Crystal & Symmetry & Case & Functional & E − E_ref in BEEF-vdW (ref: lower-energy structure in the trial report) [meV atom⁻¹] \\
\hline
cubic CsNa₂Sb & No. 225 & compare: structure & BEEF-vdW against the same structure & 77 \\
tetragonal Zr₂Ir & No. 140 & compare: structure & BEEF-vdW against the same structure & 10 \\